Al2O3 on As-terminated In0.5Ga0.5As(001), added O atom (bonded to 1 H at 0.96 Å and 2 Al at 1.84 to 1.98 Å; 0.7 Å into the amorphous Al2O3 from the interface) at an As dangling bond (backed by one Al, one Ga and one In) with added OH (charge -2; 0.1 Å into the In0.5Ga0.5As from the interface) in a stack; HSE06 (remark: one small model of the interface; the alloy is an ordered stand-in; the passivant doesn't stay bonded at the defect; the defect has rebonded away from its first site); oxygen partial atomic charge (IAO scheme, ground state): -0.78 e